Calculated properties

[r²SCAN] Pd2 Zr1 (space group #139): plasma frequency along the a axis = 4.9 eV, plasma energy along the c axis = 3.5 eV